MACE-MPA-0 (machine-learned potential) predicts that NiBi2 (P31m, #157) has a c44 of 9.24 GPa, a ν_VRH of 0.356, a longitudinal sound velocity vl (polycrystalline) of 2.421 km/s, a polycrystalline transverse sound velocity of 1.145 km/s and a Debye temperature ΘD from the average sound velocity of 131.5 K. PBE predicts that Sb2TaReO8 (I-4, #82) (remark: doubtful) has a density of states within about 0.4 eV of the Fermi energy of 0.297 states/eV per atom.